compound  space group  theory  result
CuAu2TaTe4  Pma2  HSE06 with spin-orbit coupling  calculated band gap 1.44 eV
CdSe$_2$Zn  P$\bar{4}$m2  r²SCAN+rVV10  bulk elastic modulus 60 GPa
Cs$_4$PtSn$_9$  P2/c  r²SCAN+rVV10  total magnetic moment per atom 0.00 μB/atom
Li$_3$O$_4$Ta(100) surface  I$\bar{4}$3m  DFT-r2SCAN  surface energy 0.75 J/m²